With r²SCAN, we obtain for KRhF6 (R-3) (at 20 GPa) an atomic volume of 10.4 Å3/atom.
Calculations on AlGa3N3P (R3m) (+1% isotropic strain within the (0001) plane) with HLE17 yield a calculated min. direct gap of 0.562 eV.
With r2SCAN+rVV10, we obtain for Ca2Au2SeTeF2 (P4mm) a direction-averaged hole mass m_h (harmonic mean) of 0.823 mₑ.
Calculations on LiMoOsAl (F-43m) (+2.4% biaxial strain in the (001) plane) with PBEsol (remark: without LO-TO splitting) yield an ω_max(Γ) of 470 cm⁻¹.
With PBEsol, we obtain for SrPbCu4O4 (I-4m2) (remark: doubtful: the cell and its end members may not have kept one structure) an enthalpy of mixing ΔH_mix from the I41/amd end members SrCu2O2 and PbCu2O2 of -11.08 meV atom⁻¹.
Calculations on Sc2SbBi (P6_3/mmc) (at 2 GPa) with PBEsol yield an atomic volume of 24.8 Å3/atom.
Calculations on InGeP (Cm) with HSE06 yield a density of states within about 0.2 eV of the Fermi energy of 0.352 states/eV per atom and a Fermi velocity averaged over the Fermi surface of 12.12 10⁵ m/s.
With r²SCAN, we obtain for SnAl2SrO6 (R3) an enthalpy of formation of -2.77 eV/atom.